First-principles data

Task: estimate the HSE06-D3(BJ)//r2SCAN+rVV10 result for the reaction N-H* + BCl3 → N-BCl2* + HCl (first ligand exchange) on Si(100)-2×1 surface with one NH2 and one H per dimer and all NH2 groups aligned on one side of the row (1.18 nm² cell) (remark: r2SCAN+rVV10 missed its lab check on barriers).
Answer: reaction barrier with respect to the adsorbed initial state 0.38 eV, ETS relative to the separated reactants -1.24 eV, reverse barrier (from an intermediate) 0.40 eV and overall activation energy (maximum energy increase from any state to any later state, including desorption) 0.94 eV

Q: What does ωB97M-V//r2SCAN+rVV10 give for the reaction GaCl3(g) + H* → GaCl2* + HCl(g) (exchange with a surface group; the two bonds swap partners) at a surface Ge atom next to Si on hydrogen-terminated Si(001)-2×1 surface (2.36 nm² cell) (remark: not checked against measurements)?
A: The energy barrier measured from the adsorbed state is 1.34 eV, the transition state energy with respect to the isolated reactants is 0.64 eV, the reverse activation energy from the adsorbed products is 0.99 eV and the overall activation energy, largest rise from any state to a later one, with desorption included is 1.34 eV.

Task: estimate the ωB97M-V//r2SCAN+rVV10 result for the reaction WCl4* + H2 → WHCl3* + HCl on N-bound WCl4 fragment from the reaction of WCl5 with surface N-H (byproduct HCl) on amorphous Si3N4 having 4.3 NH2 and 4.3 NH per nm² (1.16 nm² cell) (remark: not checked against measurements; its edge-sharing tetrahedra may be unusually reactive; one patch of a glass that a learned potential made; the slab has a lower form).
Answer: reaction barrier from the adsorbed state 1.40 eV, TS energy relative to separated reactants 1.31 eV, E(adsorbed products) − E(separated reactants) 0.76 eV, net reaction energy with reactants and products at infinite separation 1.10 eV and product desorption energy 0.34 eV

Q: What does r2SCAN+rVV10 give for the reaction F* + HfCl4 → Cl* + HfFCl3 on SiO2 (amorphous, 4.1 surface F per nm²) (1.45 nm² cell) (remark: this method missed its lab check on barriers; an unconfirmed saddle; one patch of a glass that a learned potential made; the slab has a lower form)?
A: The reaction barrier from the adsorbed state is 0.93 eV and the TS energy relative to separated reactants is 0.31 eV.

Task: estimate the ωB97M-V//r2SCAN+rVV10 result for the reaction SiMe3Cl → SiMe3* + Cl* (dissociative adsorption) on bare HfO2(-111) in the monoclinic phase (1.31 nm² cell) (remark: r2SCAN+rVV10 missed its lab check on barriers; a lower path may exist).
Answer: energy barrier measured from the adsorbed state 0.40 eV, transition state energy with respect to the isolated reactants -0.51 eV, reverse activation energy 1.86 eV and overall reaction barrier, maximum energy rise from any state to a subsequent state 0.40 eV